crystal; space group; theory; energy separation of the spin-split valence bands [meV]; valence-band linear Rashba/Dresselhaus spin-splitting coefficient [eV Å]; CB spin splitting [meV]; SOC-induced spin-splitting parameter α (conduction band) [eV Å]
Al2O3; P-31c; r2SCAN + spin-orbit coupling; 0.00; 0.00; 0.00; 0.00